{"compound": "La2Zr2O7", "space_group": "Fd-3m", "system": "-2% uniaxial strain along [110]", "method": "GGA-PBEsol", "density [g/cm³]": 6.194, "mean distance to the nearest neighbour [Å]": 2.149, "shortest distance from O to its first shell of neighbours [Å]": 2.074, "longest distance from O to its first shell of neighbours [Å]": 2.327, "mean transverse strain [%]": 0.563, "measured": "unstrained La2Zr2O7 (Fd-3m): density 5940 kg/m³, or 5.94 g/cm³"}
{"compound": "Mn2PtZn", "space_group": "P4/mmm", "method": "GGA-PBE", "density [g/cm³]": 10.60, "mean distance to the nearest neighbour [Å]": 2.664, "lattice constant a [Å]": 3.195, "lattice constant c [Å]": 5.683, "mean distance from the Pt site to its 14 nearest neighbours [Å]": 2.849}
{"compound": "CsLiSe2", "space_group": "P63/mmc", "method": "GGA-PBEsol", "density [g/cm³]": 4.037, "mean distance to the nearest neighbour [Å]": 2.891, "lattice constant a [Å]": 5.395, "lattice constant c [Å]": 9.718, "mean distance from the Cs site to its 6 nearest neighbours [Å]": 3.345}
{"compound": "ordered MgZr0.5Ti0.5O3", "space_group": "I4mm, No. 107", "method": "GGA-PBEsol", "density [g/cm³]": 3.542, "mean distance to the nearest neighbour [Å]": 1.915, "lattice constant a [Å]": 5.335, "lattice constant c [Å]": 9.348, "mean distance from the Mg site to its 4 nearest neighbours [Å]": 2.073}
{"compound": "CuLi2O2", "space_group": "C2/c, No. 15", "method": "LDA", "density [g/cm³]": 3.763, "mean distance to the nearest neighbour [Å]": 1.872, "lattice constant a [Å]": 4.720, "lattice constant b [Å]": 9.034, "lattice constant c [Å]": 4.628, "β of the conventional cell [°]": 101.8, "measured": "CuLi2O2 (Immm): density 3.68 g/cm³ (single crystal, X-ray diffraction)"}
{"compound": "ordered GeS1.5Te0.5", "space_group": "P3m1, No. 156", "method": "PBE+D3(BJ)", "density [g/cm³]": 4.847, "mean distance to the nearest neighbour [Å]": 2.511, "lattice constant a [Å]": 3.435, "lattice constant c [Å]": 12.37, "mean distance from the Ge site to its 6 nearest neighbours [Å]": 2.563}
{"compound": "Y2ScGaN4", "space_group": "R-3m", "method": "GGA-PBE", "density [g/cm³]": 5.716, "mean distance to the nearest neighbour [Å]": 2.302, "lattice constant a [Å]": 3.325, "lattice constant c [Å]": 31.73, "mean distance from the Ga site to its 6 nearest neighbours [Å]": 2.249}
{"compound": "Ni3CoGe2Si2", "space_group": "Pm, No. 6", "method": "GGA-PBEsol", "density [g/cm³]": 7.345, "mean distance to the nearest neighbour [Å]": 2.288, "lattice constant a [Å]": 5.292, "lattice constant b [Å]": 3.259, "lattice constant c [Å]": 5.722, "β of the conventional cell [°]": 90.06}